## monoclinic ZrO2 (P21/c), interstitial Cu, in the lowest form on its migration path
HSE06 results
remark: not checked against measurements
ΔV_rel (q = +1, E_F = E_V): 6.3 Å³
V_rel (q = +1, E_F = CBM): 5.7 Å³

## wurtzite gallium nitride, nearest-neighbor Li_Ga–F_i pair, in its lowest form at each charge
DD-r2SCAN results
remark: not checked against measurements
ΔV_rel (q = -2, E_F = E_V): 10.3 Å³
V_rel (q = -2, E_F = CBM): -1.7 Å³
strain derivative of the defect formation energy, dE_f/dε, for biaxial tension in the (001) plane, q = -2, E_F at the VBM: -105 meV/%
strain derivative of the defect formation energy for uniaxial stress along [100] (tensile strain positive), charge state -2, E_F at the VBM, minimum over defect orientations: -49 meV/%
maximum strain derivative of the defect formation energy over orientations, uniaxial tension along [100], charge state -2, Fermi level at the VBM: -29 meV/%